r²SCAN+D3(BJ) run on Hf2 Pt1 S5 Se1 (P3m1, no. 156), +2% uniaxial strain along [1-100], other dimensions held finished: strain energy = 4.310 meV per atom, tension-positive uniaxial stress = 3.167 GPa
HSE06 run on In1 Pt2 Y1 (Fm-3m, no. 225) (remark: doubtful: it includes the strain energy of another functional's geometry) finished: formation energy from the elements = -1.08 eV per atom